First-principles data

Task: estimate the DFT (PBE) result for HfTiZr2O8 in I-42m (+1.5% uniaxial strain along [001], other dimensions held).
Answer: effective mass of electrons 2.96 m0

Task: estimate the DFT (r2SCAN) result for NiCrO<sub>4</sub> in Cmcm (-1% uniaxial strain along [100]).
Answer: longest Ni–X distance (X = first-shell neighbor) 2.027 Å and average transverse strain 0.418 %

Task: estimate the Stillinger-Weber (force field) result for Zn<sub>5</sub>S<sub>3</sub>Se<sub>2</sub> in R3m (+3% shear strain between [11-20] and [1-100]).
Answer: E(ε) − E(0) 1.806 meV/atom and shearing stress 0.917 GPa

Task: estimate the MACE-MPA-0 (machine-learned potential) result for Mg4SnSiO8 in P3m1 (+0.5% uniaxial strain along [0001]).
Answer: volume 12 Å3/atom